Simulation summary

Rb₂TeO₂F₄(110) slab [C2/m, #12], film thickness 20.7 Å | r2SCAN+D4 | valence band maximum below the vacuum level: 5.94 eV
Al₂GeTe(110) slab [I-42d, #122], film thickness 6.3 Å | HSE06 | valence band maximum below the vacuum level: 5.23 eV
chalcopyrite BeGeN₂(110) slab, film thickness 7.4 Å | LDA | valence band maximum below the vacuum level: 5.97 eV
CaAuBiSe3 [P21/m], (010) surface, 8.1 Å film | r2SCAN | valence band maximum below the vacuum level: 5.16 eV
HgGeSb₂(110) slab [I-42d, #122], film thickness 9.0 Å | HSE06 | valence band maximum below the vacuum level: 4.74 eV
Cu₂Ba₂O₃, slab cut parallel to the (100) plane, thickness ≈ 13 Å, indices referred to the ordered cell, Sr substituted for the outermost Ba | HISS | valence band maximum below the vacuum level: 5.39 eV
InAuTe₂(100) slab [P2₁, #4], film thickness 6.8 Å | HSE06 | valence band maximum below the vacuum level: 5.78 eV
PdNa₂H₄(100) slab [I4/mmm, #139], film thickness 13.1 Å | mTASK | valence band maximum below the vacuum level: 5.67 eV
Mg₂NF(001) slab [I4₁/amd, #141], film thickness 10.0 Å | MS-B86bl | valence band maximum below the vacuum level: 3.92 eV
CaSrO₂(110) slab [P4/mmm, #123], film thickness 17.4 Å | r2SCAN+D3(BJ)-ATM | valence band maximum below the vacuum level: 3.77 eV
AcOH(110) slab [F-43m, #216], film thickness 4.1 Å | TM | valence band maximum below the vacuum level: 4.27 eV
InSbTe₃ [Pnma, #62], isolated sheet, 3-layer stack | rVV10 | valence band maximum below the vacuum level: 5.10 eV
Cu₂BaTe₂(010) slab [Pnma, #62], film thickness 8.8 Å | r2SCAN | valence band maximum below the vacuum level: 3.87 eV
Nb3TeCl7, neutral Cl vacancy (site 2 of 3) in a sheet, 33-atom cell | r2SCAN (remark: doubtful) | valence band maximum below the vacuum level: 4.82 eV
Sr₅N₂S₂(110) slab [C2/m, #12], film thickness 13.4 Å | r2SCAN+D3(BJ)+SOC | valence band maximum below the vacuum level: 3.18 eV
AlGaIn₂Se₆(010) slab [C2/c, #15], film thickness 8.2 Å | r2SCAN | valence band maximum below the vacuum level: 5.91 eV
CdSiPAs(010) slab [Cc, #9], film thickness 4.1 Å | PBEsol | valence band maximum below the vacuum level: 5.55 eV
CsSnSbBr6 [P312], (11-20) surface, 7.4 Å film | N12-SX | valence band maximum below the vacuum level: 6.73 eV
ZnSe [Pmmn], (010) surface, 12.3 Å film | WC | valence band maximum below the vacuum level: 5.60 eV; vs experimental value: ZnSe (F-43m): ionisation energy 6.82 eV (vacuum-cleaved surface)
NiAsO4 [I41md], (110) surface, 13.2 Å film | HSE06 | valence band maximum below the vacuum level: 8.61 eV
RaPo₃(100) slab [P4/mbm, #127], film thickness 8.2 Å | HSE06 | valence band maximum below the vacuum level: 5.30 eV
HgZn2Se3 [Cc], (010) surface, 18.5 Å film | HSE06 | valence band maximum below the vacuum level: 6.11 eV
AlLiTe₂(110) slab [I-42d, #122], film thickness 11.2 Å | LAK | valence band maximum below the vacuum level: 5.91 eV
antifluorite Mg₂Ge(111) slab [Fm-3m, #225], film thickness 14.7 Å | r2SCAN+D3(BJ) | valence band maximum below the vacuum level: 3.31 eV
Bi₂SSeI₂, bromine at the iodine position (site 2 of 2) in a sheet, 1 out of 12 | PBEsol (remark: doubtful) | valence band maximum below the vacuum level: 6.06 eV
Sn₂CaBr₆ [C2/m, #12], isolated sheet, 2-layer stack | LDA | valence band maximum below the vacuum level: 6.62 eV
Cd₂SeTe(100) slab [P4/nmm, #129], film thickness 8.3 Å | PBEsol | valence band maximum below the vacuum level: 4.72 eV
ZrTl₂F₆(10-10) slab [P-3m1, #164], film thickness 15.8 Å | PBEsol | valence band maximum below the vacuum level: 7.19 eV
AlInS₃ [Cmc2₁, #36], isolated sheet, 3-layer stack | TM | valence band maximum below the vacuum level: 6.90 eV
AuPS₂, isolated sheet | PBEsol (remark: doubtful) | valence band maximum below the vacuum level: 4.72 eV
Mn₂CdBr₆, neutral bromine vacancy in a sheet, 36-atom supercell | r2SCAN | valence band maximum below the vacuum level: 3.69 eV
H₄Al₂Si₂O₉ [P1, #1], isolated sheet, 2-layer stack | r2SCAN (remark: doubtful) | valence band maximum below the vacuum level: 8.63 eV